Computed values

Task: estimate the r2SCAN meta-GGA result for Ca3Ga3Si2NbO14 (P321).
Answer: formation energy -2.87 eV atom⁻¹

Task: estimate the DFT-LDA result for Mo3TiS6Te2 (P3m1, #156) (remark: doubtful: it includes the strain energy of another functional's geometry).
Answer: formation energy -0.91 eV atom⁻¹

Task: estimate the GGA-PBEsol result for Al2Cd4PNO4 (Cm, #8).
Answer: formation energy -1.16 eV atom⁻¹

Task: estimate the GGA-PBEsol result for CsNaH2 (R3m).
Answer: formation energy -0.11 eV atom⁻¹

Q: What does HSE06 hybrid DFT give for LaTiAlGe2 (I-4m2) (remark: doubtful: it includes the strain energy of another functional's geometry)?
A: The formation energy is -0.68 eV atom⁻¹.

Task: estimate the vdW-DF-cx result for NbNi2Zn (P4/mmm).
Answer: formation energy -0.27 eV atom⁻¹

Q: What does RPA@r2SCAN give for TiMoN (P4/mmm)?
A: The formation energy is -0.87 eV atom⁻¹.

Task: estimate the PET-MAD-S 1.6 (machine-learned potential) result for Na2CN2 (C2/m).
Answer: formation energy -0.62 eV atom⁻¹